Calculated properties

MACE-MPA-0 (machine-learned potential) predicts that Ta3CP2 in Amm2 (remark: doubtful: it relaxed to a cell whose proportions differ from the given one's by over 8%) has a heat of formation of -0.30 eV atom⁻¹.
DFT (PBE) predicts that monoclinic ordered Hf0.25Ti0.75O2 in Cm (+1.2% biaxial strain in the (001) plane) has a hole conductivity effective mass (directional harmonic mean) of 1.384 m0.